{"compound": "zinc blende gallium monoarsenide", "space_group": "F-43m", "system": "tungsten-for-gallium substitution, charge 0, spin 1/2, about D2d symmetry, nucleus: As with 4 Ga at 2.45 to 2.46 Å, 4.71 Å from the atom with the most spin, mean of 8 alike", "method": "PBEsol on HSE06 geometries", "remark": "the ground state is unsure; the isotropic part lacks core polarization; in a test radical the isotropic part was over 25% off the all-electron value", "isotropic part of the ⁷⁵As hyperfine interaction [MHz]": 0.68, "⁷⁵As anisotropic HFCC (A∥ − A_iso)/2 [MHz]": 1.27}